DFT results

r²SCAN run on orthorhombic CoIr [#62] finished: field gradient Vzz (Co) = 0.64 ×10²¹ V/m², field gradient's asymmetry (Co) = 0.46, quadrupole coupling size (Co) = 6.46 MHz, highest NQR line (Co) = 1.35 MHz
r²SCAN run on YScN2 [R-3m] finished: field gradient Vzz (Y) = -2.04 ×10²¹ V/m², field gradient's asymmetry (Y) = 0.00, field gradient Vzz (Sc) = 0.60 ×10²¹ V/m², field gradient's asymmetry (Sc) = 0.00, quadrupole coupling size (Sc) = 3.21 MHz, highest NQR line (Sc) = 0.688 MHz
r2SCAN+rVV10 run on triclinic C10H12N2O [#2] finished: field gradient Vzz (O) = -14.0 ×10²¹ V/m², field gradient's asymmetry (O) = 0.33, quadrupole coupling size (O) = 8.68 MHz, highest NQR line (O) = 2.55 MHz
r²SCAN run on monoclinic MgAu4Al [#12] finished: field gradient Vzz (Mg) = 0.42 ×10²¹ V/m², field gradient's asymmetry (Mg) = 0.72, quadrupole coupling size (Mg) = 2.01 MHz, highest NQR line (Mg) = 0.556 MHz, field gradient Vzz (Al) = 0.93 ×10²¹ V/m², field gradient's asymmetry (Al) = 0.97
r²SCAN run on hexagonal LaCu2Ga3 [#191] finished: field gradient Vzz (La) = 6.06 ×10²¹ V/m², field gradient's asymmetry (La) = 0.00, quadrupole coupling size (La) = 30.2 MHz, highest NQR line (La) = 6.47 MHz, field gradient Vzz (Cu) = -0.78 ×10²¹ V/m², field gradient's asymmetry (Cu) = 0.00
r2SCAN+rVV10 run on triclinic C12H16NiO2S8 [#2] finished: field gradient Vzz (Ni) = 8.41 ×10²¹ V/m², field gradient's asymmetry (Ni) = 0.32, quadrupole coupling size (Ni) = 32.9 MHz, highest NQR line (Ni) = 16.7 MHz, field gradient Vzz (O) = 18.6 ×10²¹ V/m², field gradient's asymmetry (O) = 0.95
r²SCAN run on orthorhombic Mg2Co2Al [#71] finished: field gradient Vzz (Mg) = -1.21 ×10²¹ V/m², field gradient's asymmetry (Mg) = 0.87, quadrupole coupling size (Mg) = 5.81 MHz, highest NQR line (Mg) = 1.57 MHz, field gradient Vzz (Co) = -3.06 ×10²¹ V/m², field gradient's asymmetry (Co) = 0.54
r²SCAN run on rhombohedral YPd4CuZn2 [#166] finished: field gradient Vzz (Zn) = 3.89 ×10²¹ V/m², field gradient's asymmetry (Zn) = 0.00, quadrupole coupling size (Zn) = 11.5 MHz, highest NQR line (Zn) = 3.45 MHz
r²SCAN run on monoclinic Pd7InBi2Sb2 [#12] finished: field gradient Vzz (Bi) = -20.8 ×10²¹ V/m², field gradient's asymmetry (Bi) = 0.05, quadrupole coupling size (Bi) = 212 MHz, highest NQR line (Bi) = 35.3 MHz, field gradient Vzz (Sb) = -16.4 ×10²¹ V/m², field gradient's asymmetry (Sb) = 0.03
r²SCAN run on monoclinic Ba3SrIn [#12] finished: field gradient Vzz (Sr) = -1.68 ×10²¹ V/m², field gradient's asymmetry (Sr) = 0.58, quadrupole coupling size (Sr) = 12.4 MHz, highest NQR line (Sr) = 2.00 MHz, field gradient Vzz (In) = 4.39 ×10²¹ V/m², field gradient's asymmetry (In) = 0.52
r²SCAN run on orthorhombic CoNi5Ir6 [#71] finished: field gradient Vzz (Co) = 2.18 ×10²¹ V/m², field gradient's asymmetry (Co) = 0.09, quadrupole coupling size (Co) = 22.2 MHz, highest NQR line (Co) = 4.75 MHz
r²SCAN run on tetragonal HfAgIn2 [#123] finished: field gradient Vzz (Hf) = 20.1 ×10²¹ V/m², field gradient's asymmetry (Hf) = 0.00, quadrupole coupling size (Hf) = 1634 MHz, highest NQR line (Hf) = 350 MHz, field gradient Vzz (Ag) = 0.71 ×10²¹ V/m², field gradient's asymmetry (Ag) = 0.00
r²SCAN run on monoclinic SrMgP3O2N5 [#14] finished: field gradient Vzz (Sr) = -6.51 ×10²¹ V/m², field gradient's asymmetry (Sr) = 0.38, quadrupole coupling size (Sr) = 48.0 MHz, highest NQR line (Sr) = 7.90 MHz, field gradient Vzz (Mg) = -1.58 ×10²¹ V/m², field gradient's asymmetry (Mg) = 0.53
r2SCAN+rVV10 run on orthorhombic Fr2AuAs [#63] finished: field gradient Vzz (Fr) = -16.2 ×10²¹ V/m², field gradient's asymmetry (Fr) = 0.41, field gradient Vzz (As) = -9.76 ×10²¹ V/m², field gradient's asymmetry (As) = 0.19, quadrupole coupling size (As) = 73.4 MHz, highest NQR line (As) = 36.9 MHz
r2SCAN+rVV10 run on C9H9CrNO7 [Cc] finished: field gradient Vzz (N) = -5.57 ×10²¹ V/m², field gradient's asymmetry (N) = 0.55, quadrupole coupling size (N) = 2.75 MHz, highest NQR line (N) = 2.44 MHz, field gradient Vzz (Cr) = 3.75 ×10²¹ V/m², field gradient's asymmetry (Cr) = 0.09
r2SCAN+rVV10 run on rhombohedral Ti4GeTe8 [#160] finished: field gradient Vzz (Ge) = -0.56 ×10²¹ V/m², field gradient's asymmetry (Ge) = 0.00, quadrupole coupling size (Ge) = 2.64 MHz, highest NQR line (Ge) = 0.439 MHz